With DFT-r2SCAN, we obtain for Sc8PdIn3 (P63mc) a magnetization M of 0.0 μB per atom.